{"formula": "orthorhombic In2PAs (0 1 0) surface", "sg": "Pmn2_1", "case": "17.0-Å-thick slab", "xc": "HSE06", "electron affinity χ [eV]": 4.01}
{"formula": "CsCdAs", "case": "(100) film, about 9 Å thick (on the ordered crystal's own axes), with P for the outermost As", "xc": "HISS", "electron affinity χ [eV]": 1.95}
{"formula": "tetragonal MgCuP (0 0 1) surface", "sg": "P4/nmm", "case": "12.2-Å-thick slab", "xc": "PBEsol", "electron affinity χ [eV]": 2.81}
{"formula": "rhombohedral Cd4ZnSe5 (11-20) surface", "sg": "R3m", "case": "8.5-Å-thick slab", "xc": "r2SCAN", "electron affinity χ [eV]": 4.14}
{"formula": "rhombohedral YInSe2 (11-20) surface", "sg": "R3m", "case": "8.1-Å-thick slab", "xc": "HSE06", "electron affinity χ [eV]": 2.74}
{"formula": "MnBiO4", "sg": "I41/amd", "case": "(110) surface, 5.1 Å film", "xc": "r2SCAN+rVV10", "electron affinity χ [eV]": 5.45}
{"formula": "monoclinic Ge2Si3 (0 0 1) surface", "sg": "C2/c", "case": "H-passivated thin film, t = 6.2 Å", "xc": "PBEsol", "electron affinity χ [eV]": 3.19}
{"formula": "monoclinic KGaSe2 (0 0 1) surface", "sg": "C2/c", "case": "10.7-Å-thick slab", "xc": "r2SCAN", "electron affinity χ [eV]": 2.58}
{"formula": "FrRhF6", "sg": "R-3", "case": "(11-20) surface, 12.0 Å film", "xc": "r2SCAN", "electron affinity χ [eV]": 7.49}
{"formula": "orthorhombic Ca2VO4 (0 1 0) surface", "sg": "Pbam", "case": "13.7-Å-thick slab", "xc": "HSEsol", "electron affinity χ [eV]": 1.16}
{"formula": "BaMnP2Se8", "sg": "P-3", "case": "(10-10) surface, 10.5 Å film", "xc": "WC", "electron affinity χ [eV]": 5.37}
{"formula": "rhombohedral LiSnBr3 (11-20) surface", "sg": "R3c", "case": "10.8-Å-thick slab", "xc": "HISS", "electron affinity χ [eV]": 3.47}
{"formula": "tetragonal In3Ga2P5 (1 0 0) surface", "sg": "I-4m2", "case": "4.0-Å-thick slab", "xc": "HSE06", "electron affinity χ [eV]": 3.53}
{"formula": "TiSn4S5Se5", "case": "neutral S antisite on the Se site (site 5 of 5) in a sheet, supercell size: 30 atoms", "xc": "PBEsol", "remark": "doubtful: it relaxed to a cell whose proportions differ from the given one's by over 8%", "electron affinity χ [eV]": 5.72}
{"formula": "hexagonal NaO (11-20) surface", "sg": "P6_3/mmc", "case": "5.5-Å-thick slab", "xc": "PBEsol", "electron affinity χ [eV]": 1.53}
{"formula": "cation-ordered orthorhombic ZnTiN2 (0 1 0) surface", "case": "13.0-Å-thick slab", "xc": "HSE06", "electron affinity χ [eV]": 2.14}
{"formula": "KZnP", "case": "(11-20)-oriented film, thickness of about 8 Å, with substitution of the outermost K by Cs", "xc": "HSE06", "electron affinity χ [eV]": 1.44}
{"formula": "rhombohedral Cd3Hg2SeTe4 (11-20) surface", "sg": "R3m", "case": "9.1-Å-thick slab", "xc": "BEEF-vdW", "electron affinity χ [eV]": 4.39}
{"formula": "tetragonal LaZnPO (1 0 0) surface", "sg": "P4/nmm", "case": "8.0-Å-thick slab", "xc": "r2SCAN+rVV10", "electron affinity χ [eV]": 2.54}
{"formula": "rhombohedral KTlI2 (11-20) surface", "sg": "R-3m", "case": "12.3-Å-thick slab", "xc": "HSE06", "electron affinity χ [eV]": 2.13}
{"formula": "ZrO2", "case": "(110) film, about 7 Å thick, with Hf for the outermost Zr", "xc": "WC", "electron affinity χ [eV]": 2.77}
{"formula": "trigonal NaLi2LaP2 (10-10) surface", "sg": "P-3m1", "case": "11.1-Å-thick slab", "xc": "PBEsol", "electron affinity χ [eV]": 3.32}
{"formula": "Al5P4Sb", "sg": "I-4", "case": "(100) surface, 17.7 Å film", "xc": "rev-vdW-DF2", "electron affinity χ [eV]": 4.47}
{"formula": "orthorhombic PbCd3Se2Te2 (0 1 0) surface", "sg": "Amm2", "case": "10.1-Å-thick slab", "xc": "r2SCAN", "electron affinity χ [eV]": 3.51}
{"formula": "rhombohedral MgLa2VO6 (11-20) surface", "sg": "R-3", "case": "8.3-Å-thick slab", "xc": "HISS", "remark": "doubtful: this k-mesh is coarse for a metal", "electron affinity χ [eV]": 2.71}
{"formula": "LiO2", "sg": "Pa-3", "case": "(001) surface, 9.6 Å film", "xc": "r2SCAN", "electron affinity χ [eV]": 4.71}
{"formula": "monoclinic ZrSnSe4", "sg": "P2_1/m", "case": "freestanding sheet, 1 ML", "xc": "r2SCAN+rVV10", "electron affinity χ [eV]": 5.23}
{"formula": "rhombohedral MgTiN2 (11-20) surface", "sg": "R-3m", "case": "13.5-Å-thick slab", "xc": "LDA", "electron affinity χ [eV]": 3.78}
{"formula": "rhombohedral CsO3Br (11-20) surface", "sg": "R3m", "case": "16.1-Å-thick slab", "xc": "HSE06", "electron affinity χ [eV]": 1.35}
{"formula": "LaZrSbO6", "sg": "P312", "case": "(11-20) surface, 10.8 Å film", "xc": "HSE06", "electron affinity χ [eV]": 3.23}
{"formula": "BaMgS2", "case": "(001) film, about 9 Å thick (on the ordered crystal's own axes), with Pb for the outermost Ba", "xc": "PBEsol", "electron affinity χ [eV]": 3.84}
{"formula": "monoclinic Cd3Zn3S4Se2 (1 0 0) surface", "sg": "C2", "case": "12.1-Å-thick slab", "xc": "r2SCAN+SOC", "electron affinity χ [eV]": 4.02}